First-principles data

| Compound | Space group | System | Theory | Result |
|---|---|---|---|---|
| Ga5 In3 O12 | Ia3̄d, no. 230 | Ag interstitial | the study of a defect (r²SCAN, against HSE06's band edges) | formation energy of the defect with the Fermi level at mid-gap, under growth conditions that favour it 3.22 eV; ΔEf of the interstitial (EF at mid-gap, μ of the pure element) 3.22 eV |
| Ba1 O16 Ta6 | Amm2, no. 38 | Mn-on-Ta substitution | the study of a defect (r²SCAN, against HSE06's band edges) | formation energy of the defect with the Fermi level at mid-gap, under growth conditions that favour it 0.50 eV |
| Ge1 Si1 Sn2 | I4̄2d, no. 122 | F interstitial | the study of a defect (r²SCAN, against HSE06's band edges) | formation energy of the defect with the Fermi level at mid-gap, under growth conditions that favour it 1.60 eV; ΔEf of the interstitial (EF at mid-gap, μ of the pure element) -2.63 eV |
| β-GaS | P6₃/mmc, no. 194 | N interstitial | the study of a defect (r²SCAN+rVV10, against HSE06's band edges) | formation energy of the defect with the Fermi level at mid-gap, under growth conditions that favour it 2.38 eV; ΔEf of the interstitial (EF at mid-gap, μ of the pure element) 1.35 eV |
| Al1 As1 Ga1 P1 | R3m, no. 160 | Ti-on-Al substitution | the study of a defect (r²SCAN, against HSE06's band edges) | formation energy of the defect with the Fermi level at mid-gap, under growth conditions that favour it 2.08 eV |
| hexagonal Ga2S3 | P61 | Si on S's site | the study of a defect (r²SCAN, against HSE06's band edges) | formation energy of the defect with the Fermi level at mid-gap, under growth conditions that favour it 2.42 eV |
| 2H-WSe2 | P63/mmc | Nb on W's site | the study of a defect (r²SCAN+rVV10, against HSE06's band edges) | formation energy of the defect with the Fermi level at mid-gap, under growth conditions that favour it -0.35 eV |
| CaGeO₃ perovskite | Pnma, no. 62 | Zn interstitial | the study of a defect (r²SCAN, against HSE06's band edges, with one trapped carrier's self-interaction removed) | formation energy of the defect with the Fermi level at mid-gap, under growth conditions that favour it 3.34 eV; ΔEf of the interstitial (EF at mid-gap, μ of the pure element) 2.85 eV |
| As1 Be1 Ge1 P1 | Cc, no. 9 | Ga-on-As substitution | the study of a defect (r²SCAN, against HSE06's band edges) | formation energy of the defect with the Fermi level at mid-gap, under growth conditions that favour it 1.87 eV |
| sulvanite Cu₃VS₄ | P4̄3m, no. 215 | Cu vacancy defect | the study of a defect (r²SCAN, against HSE06's band edges) | formation energy of the defect with the Fermi level at mid-gap, under growth conditions that favour it 0.27 eV |
| O6 Si2 Sn1 | C2/c, no. 15 | Ag interstitial | the study of a defect (r²SCAN, against HSE06's band edges, with one trapped carrier's self-interaction removed) | formation energy of the defect with the Fermi level at mid-gap, under growth conditions that favour it 0.55 eV; formation energy of interstitial Ag at mid-gap, referenced to elemental Ag 0.55 eV |
| Hg1 Na2 Si1 Te4 | I4̄2m, no. 121 | Sb-on-Te substitution | the study of a defect (r²SCAN+rVV10, against HSE06's band edges) | formation energy of the defect with the Fermi level at mid-gap, under growth conditions that favour it 1.60 eV |